WC gives the (001) surface of IrSiTe (space group P21/c) (14.5 Å film) a theoretical band gap of 0.00 eV.

WC gives Sn2PbSi3C4Ge2 (space group P1) a theoretical band gap of 0.00 eV.